Compound  Space group  System  Functional  Unit-cell parameter a [Å]  Cell parameter along the c axis [Å]  ⟨d⟩ from the doped site to its 7 NNs [Å]  ΔV_atom/V_atom [%]
CaCd2P2  P-3m1  Li substituting for Cd, 1 in 12  PBEsol  4.231  6.918  2.759  -1.106